First-principles data

| formula | space group | system | theory | result |
|---|---|---|---|---|
| 4e15 cm-3 doped 3C-SiC of thickness 20 µm | - | - | DFT-PBEsol | energy relative to the phase-separated binaries 0.0 meV atom⁻¹ |
| GaAs:Zn (N_Zn = 10^19.12 cm⁻³, T$_{growth}$ = 1000 °C, anion share = 0.48) | - | - | r²SCAN | log10 of the free hole concentration p in cm⁻³ 19.12; decimal logarithm of the compensation charge density in cm⁻³ 13.71; log10 concentration at the solubility limit (at./cm³) 20.75; dopant supersaturation -0.936 eV |
| InP: InP with 2 N added, and 2 In and 1 P removed, structure 22c48e | - | - | PBEsol | relative energy (starting structure = 0) 0.14 eV |
| Re$_4$YZr | P$\bar{3}$m1, no. 164 | (10$\bar{1}$0) surface | DFT-PBE | surface energy 2.32 J/m2 |
| BaCu2SeS | Pnma | - | DFT-HSE06 | theoretical minimum direct band gap 1.88 eV |
| Si: silicon with 4 O added and 1 Si removed, structure af684d | - | - | PBEsol | relative energy (starting structure = 0) -0.99 eV |
| MgNi$_2$Tb$_2$ | P4/mbm, no. 127 | - | DFT-r2SCAN | mass density 7.62 g cm⁻³; decomposition energy (negative if stable) 2 meV atom⁻¹; DOS at the Fermi level 0.73 per eV per atom |
| B-type NiSi$_2$ contact to 3 × 10²⁰ cm⁻³ doped Si | - | - | DFT-PBEsol | ideal work of adhesion 2.65 J/m2 |
| BaPaO3 | Pm-3m | - | DFT-r2SCAN | mean atomic volume 18.1 Å3/atom |
| B$_2$LiPS$_2$ | I$\bar{4}$m2, no. 119 | - | r²SCAN+rVV10 | shear modulus G 54 GPa; modulus of elasticity in tension 137 GPa |
| PSSc | Cmce, no. 64 | - | DFT-r2SCAN | enthalpy of formation -1.57 eV/atom |
| H$_3$CO-Si(O)(O)-O-Si-CCH dimer structure (ε = +1%) | - | - | DFT-PBE | energy cost of strain and steric crowding 0.56 eV per dimer |